First-principles data

CrB-type ThPt, (010) face by DFT (PBE) → work function 2.8 eV